Computed values

amorphous HfO2 with 6.7 F per nm², reaction F* + MoO2Cl2 → MoO2FCl2* (bound by one of its O in the place of that F), 1.19 nm² cell
functional: rev-vdW-DF2//r²SCAN+rVV10
remark: not checked against measurements; one patch of a glass that a learned potential made; the slab has a lower form
final-state energy with products adsorbed, relative to reactants at infinite separation: -0.66 eV

H/O/TiN(111) with a full O layer on the next-layer N sites and an H:O ratio of 1:3, H sitting on O, reaction O-H* + Ru(C6H6)(chd) → O-Ru(C6H6)(chd·H)* (Ru(C6H6)(chd) = (benzene)(1,3-cyclohexadiene)ruthenium), 0.93 nm² cell
functional: r²SCAN+rVV10
remark: not checked against measurements
reaction energy with the products still adsorbed and the surface annealed, referenced to the separated reactants: -0.56 eV

clean (0001) facet of Ru, reaction [C4H9S]* + TaCl5 → Cl* + [C4H9S]TaCl4 at a full inhibitor layer of butanethiol (bound by BuSH → C4H9S* + ½ H2; 5.7 per nm²), 1.57 nm² cell
functional: optB88-vdW//r²SCAN+rVV10
remark: not checked against measurements
reaction energy to the fully separated products, referenced to the separated reactants: 1.80 eV

dried a-SiO2 substrate with strained Si exposed at the surface and free OH at 1.4 groups/nm², reaction O-H* + Hf(NMe2)4 → O-Hf(NMe2)3* + HNMe2 (Hf(NMe2)4 = tetrakis(dimethylamido)hafnium) at a full inhibitor layer of aniline (bound by aniline → C6H6N* + H*; 1.4 per nm²), 1.45 nm² cell
functional: HSE06-D3(BJ)//r²SCAN+rVV10
remark: not checked against measurements; one patch of a glass that a learned potential made; the slab has a lower form
final-state energy with products adsorbed, relative to reactants at infinite separation: -1.73 eV
reaction energy to the fully separated products, referenced to the separated reactants: -1.65 eV

bare Cu(111), reaction HfCl4 → HfCl3* + Cl* at a full inhibitor layer of thiophene (bound by thiophene → C4H3S* + ½ H2; 4.7 per nm²), less one molecule per cell,, 1.48 nm² cell
functional: r²SCAN+rVV10
remark: not checked against measurements; the inhibitors move aside, over an unknown barrier
final-state energy with products adsorbed, relative to reactants at infinite separation: -0.48 eV

bare W(110), reaction [Cl]* + Hf(NMe2)4 → NMe2* + [Cl]Hf(NMe2)3 (Hf(NMe2)4 = tetrakis(dimethylamido)hafnium) at a full inhibitor layer of dichlorodimethylsilane (bound by SiMe2Cl2 → SiC2H6* + 2 Cl*; 2.0 per nm²), 1.48 nm² cell
functional: optB88-vdW//r²SCAN+rVV10
remark: not checked against measurements
final-state energy with products adsorbed, relative to reactants at infinite separation: -0.90 eV
reaction energy to the fully separated products, referenced to the separated reactants: -0.24 eV